Computed values

r²SCAN run on BaSr3S6 [Imm2, #44] finished: calculated band gap = 1.57 eV
GGA-PBEsol run on LiMg2 (10-10) [P-3m1, #164], 10.9 Å thick film finished: surface energy = 0.66 J/m²